Compound & Theory & Distance to the nearest C atom (at the easiest hop's saddle) [Å] & Height above the clean surface's outermost atom (at the easiest hop's saddle) [Å] & Bader charge (at the easiest hop's saddle) [e] & Magnitude of its Hirshfeld spin moment (at the easiest hop's saddle) [μB] \\
\hline
a single Hf adatom on bare TaC(100) & r²SCAN+rVV10 & 2.08 & 1.95 & 0.76 & 0.00 \\